DFT results

SCAN predicts that Hf2TiRuN4 (Pmmm) has a N(E) within ~0.2 eV of EF of 0.462 states/eV per atom. r2SCAN gives TaW2N3 (R32) (+2% (0001) biaxial strain) a N(E) within ~0.2 eV of EF of 0.463 states/eV per atom, an elastic strain energy of 16.96 meV per atom and a mean in-plane normal stress in the tension-positive convention of 12.63 GPa. rev-vdW-DF2 gives ZrCuPb (P63/mmc) (-1.2% (0001) biaxial strain) a N(E) within ~0.2 eV of EF of 0.376 states/eV per atom. AM05 gives Mn6InGaC2 (P4/mmm) (-1.5% (001) biaxial strain) a N(E) within ~0.2 eV of EF of 0.755 states/eV per atom, a spin polarisation of the electronic states near the Fermi level of -39.41 % and a largest local spin magnetic moment μ_spin of 2.547 Bohr magnetons.